Computed values

We ran N12 on Zn₂AgPt in #225 and found that its volume is 15 Å³/atom.

We ran PET-OMat-S (machine-learned potential) on FeNb₂Ta₂ in #139 and found that its volume is 17 Å³/atom.

When CuNiCaSi₂ in #119 is calculated with HSE06, the volume is 16 Å³/atom.

We ran HSE06 on AlWTa₂ in #225 and found that its volume is 17 Å³/atom.